Formula  Symmetry  Case  Method  Remark  Result
Al2B4N3P3  C222  +3% uniaxial strain along [100]  PBEsol  without LO-TO splitting  highest Γ-point phonon frequency 891 cm^-1
Mg2Zn3S5  R3m  -  MACE-MPA-0 (machine-learned potential)  -  formation energy from the elements -1.04 eV per atom